Simulation summary

Calculations on CaRhSi [P4/nmm] with DFT (r2SCAN) yield an elastic constant C33 of 78.39 GPa, an elastic constant C44 of 46.97 GPa, a ν_VRH of 0.221, a speed of sound (longitudinal, polycrystalline) of 5.504 km s⁻¹, a polycrystalline transverse sound velocity of 3.293 km s⁻¹ and a θD from elastic constants of 402.9 K. With DFT (PBEsol), we obtain for Ag2In2SnSb [P-4m2] an elastic constant C33 of 77.85 GPa, an elastic constant C44 of 2.34 GPa, an orientationally averaged unscreened plasma frequency of 6.492 eV, a free-carrier plasma energy in the ab plane of 6.494 eV, an unscreened plasma frequency along c of 6.490 eV and an orientation-averaged ρλ product of 12.44 10⁻¹⁶ Ω m². With hybrid DFT (HSE06), we obtain for Ba4GeP [P4/mmm] an elastic constant C33 of 55.94 GPa, an elastic constant C44 of 7.93 GPa, a ν_VRH of 0.299, a speed of sound (longitudinal, polycrystalline) of 3.123 km s⁻¹, a polycrystalline transverse sound velocity of 1.671 km s⁻¹ and a θD from elastic constants of 161.9 K. Calculations on BaAuInGe2 [I4mm] with DFT (PBEsol) yield an elastic constant C33 of 95.19 GPa, an elastic constant C44 of 34.79 GPa, an orientationally averaged unscreened plasma frequency of 5.291 eV, a free-carrier plasma energy in the ab plane of 5.826 eV, an unscreened plasma frequency along c of 4.013 eV and an orientation-averaged ρλ product of 16.34 10⁻¹⁶ Ω m². With rVV10, we obtain for GeIn2Te4 [R-3m] an elastic constant C33 of 36.89 GPa, an elastic constant C44 of 7.64 GPa and a ν_VRH of 0.348. Calculations on AlRh2NiC [P4/mmm] with DFT (PBEsol) yield an elastic constant C33 of 374.6 GPa, an elastic constant C44 of 33.29 GPa, a ν_VRH of 0.371, a speed of sound (longitudinal, polycrystalline) of 6.290 km s⁻¹, a polycrystalline transverse sound velocity of 2.851 km s⁻¹ and a θD from elastic constants of 419.0 K. With hybrid DFT (HSE06), we obtain for Ta2Ag [P4/nmm] an elastic constant C33 of 227.5 GPa, an elastic constant C44 of 70.60 GPa, a ν_VRH of 0.331, a speed of sound (longitudinal, polycrystalline) of 4.231 km s⁻¹, a polycrystalline transverse sound velocity of 2.128 km s⁻¹ and a θD from elastic constants of 272.4 K. With DFT (PBEsol), we obtain for GaAlTe3 [R32] an elastic constant C33 of 91.61 GPa, an elastic constant C44 of 11.78 GPa, a ν_VRH of 0.365, a speed of sound (longitudinal, polycrystalline) of 3.631 km s⁻¹, a polycrystalline transverse sound velocity of 1.672 km s⁻¹ and a θD from elastic constants of 187.2 K.